When a Si atom (bonded to 3 N at 1.76 to 1.80 Å and 1 Si at 2.42 Å; 1.6 Å from the defect's centre; 5.9 Å into the amorphous Si3N4 from the interface) at an N vacancy (charge +1; 4.6 Å into the amorphous Si3N4 from the interface) in a stack of SiO2 on the Si3N4 substrate is calculated with r2SCAN ΔSCF on HSE06 geometries (remark: atoms' shifts narrowly missed their lab check; one small model of the interface; the frozen core made Si's shifts 12% too large in test molecules), the core-level Si 2p binding-energy shift (relative to the same atom without the defect) is -0.14 eV. When Ta on Si's site in diamond cubic Si (Fd-3m) (charge +1, atom: Si with 3 Si at 2.42 Å and 1 Ta at 2.73 Å, 2.7 Å from the defect) is calculated with PBEsol ΔSCF on r2SCAN geometries (remark: such values missed their lab check; one k-point can split like atoms by about 0.3 eV; the frozen core may make Si's shifts 10 to 20% too large), the core-level Si 2p binding-energy shift (relative to the perfect crystal) is 0.24 eV. We ran r2SCAN ΔSCF on HSE06 geometries on a Si atom (bonded to 1 H at 1.50 Å and 3 Si at 2.37 to 2.38 Å; 5.0 Å from the defect's centre; 0.6 Å into the Si from the Si/SiO2 interface at the channel's lower face) at interstitial H (charge +1; 1.5 Å into the amorphous SiO2 from the SiO2/HfO2 interface nearest the channel's lower face) in a stack of HfO2/SiO2/Si(110) (remark: atoms' shifts narrowly missed their lab check; one small model of the interface; the frozen core made Si's shifts 12% too large in test molecules) and found that its core-level Si 2p binding-energy shift (relative to the mean line inside the Si without the defect) is 0.34 eV. We ran PBEsol ΔSCF on r2SCAN geometries on As on Si's site in beta-Si3N4 (P63/m) (charge -3, atom: Si with 4 N at 1.71 to 1.79 Å and 1 As at 2.39 Å, 2.4 Å from the defect) (remark: such values missed their lab check; the frozen core may make Si's shifts 10 to 20% too large) and found that its core-level Si 2p binding-energy shift (relative to the perfect crystal) is -2.10 eV.